Calculated properties

pristine TiN(100), reaction Ru(tmm)(CO)3 → Ru(tmm)(CO)2* + CO* (Ru(tmm)(CO)3 = tricarbonyl(trimethylenemethane)ruthenium) at a full inhibitor layer of 2,2,6,6-tetramethyl-3,5-heptanedione (enol) (bound by Hthd → C11H19O2* + ½ H2; 1.7 per nm²), at a gas pressure of 10 Pa, in a 1.78 nm² simulation cell by transition-state theory on r2SCAN+rVV10 (remark: not checked against measurements; from a constrained structure, not a true saddle; with estimated vibrations) → activation energy for reaction out of the adsorbed state from the Arrhenius equation at 250 °C 0.71 eV, log10 of the prefactor of the reaction from the adsorbed state in s⁻¹ at 250 °C 11.3, common logarithm of the forward reaction rate coefficient (per second, from the adsorbed state) at 250 °C 4.4, decadic logarithm of the reverse reaction rate constant, k in s⁻¹, at 250 °C 7.8, log10(r$_{fwd}$ / s⁻¹) per site at 250 °C, reverse reaction neglected -5.1